Computed values

When the Ba_{i} defect in 9R perovskite barium metasilicate (optimal growth conditions for forming the defect) is calculated with r²SCAN with HSE06 band edges (remark: further charges may be stable), the formation energy at the VBM for charge state +2 is 3.65 eV, the formation energy at the VBM for charge state +1 is 7.34 eV and the formation energy at the VBM for charge state 0 is 10.40 eV.
When conduction-band electrons in tetragonal Ba4BiOSb (I4mm, #107) is calculated with HSE06+SOC, the peak relaxation-time-normalized power factor at 600 K is 9.9 ×10¹⁰ W/(m K² s) and the peak relaxation-time-normalized power factor at 900 K is 23 ×10¹⁰ W/(m K² s).
We ran HSE06 on a vacancy of O next to interstitial H in rhombohedral LaAlO3 (R-3c) and found that its binding energy of the complex (V_{O}^2+ + H_{i}^+ → (V_{O}–H_{i})^3+, isolated defects minus complex) is -0.13 eV.
We ran r²SCAN with HSE06 band edges on Al on Hf's site in BaHf(PO4)2 (C2/m) (in the growth that favours it most) (remark: further charges may be stable) and found that its defect formation energy E^f for a mid-gap Fermi level is -0.37 eV.